Computed values

rev-vdW-DF2 predicts that the band of the O-H stretch of OH bonded to Hf (3 modes per cell) on hydroxylated ($\bar{1}$11) face of monoclinic-phase HfO$_2$ with singly coordinated OH at 2.3 nm⁻² and bridging OH at 2.3 nm⁻² (A$_{cell}$ = 1.3 nm²) (remark: such values missed their lab check in r2SCAN+rVV10) has an intensity-weighted ⟨ν̃_harm⟩ of 3684 cm⁻¹.
r²SCAN+rVV10 predicts that the band of the twist of SiH2 bonded to C and Ge (mixed with the rock of CH3 bonded to Si; one mode per cell) at the reacting site after the step SiH3CH3(g) → SiH2CH3* + H* (at the two atoms of one dimer (bare Si and bare Ge)) on clean Si(001)-(2×1) surface (A$_{cell}$ = 2.4 nm²) (remark: the product may have lower forms) has a harmonic frequency of 602 cm⁻¹ and a harmonic frequency with H replaced by D of 432 cm⁻¹.